Simulation summary

When S trapped at a vacancy of Ti in TiC [Fm-3m] (S next to 5 Ti and 6 C, host C displaced off the lattice sites) is calculated with r2SCAN+rVV10 on rescaled r2SCAN geometries (remark: not checked against measurements; the lowest interstitial has a host atom off its site, which may take a high barrier to reach; in the undisturbed crystal it would dissolve less, bind to vacancies much more strongly and perhaps move faster; the lone vacancy reconstructs, with host C displaced off the lattice sites), the binding energy of interstitial sulfur to the vacancy excluding ZPE (positive for attraction) is 3.84 eV and the vacancy trap binding energy for the sulfur interstitial (attraction positive, r2SCAN ZPVE included) is 3.84 eV.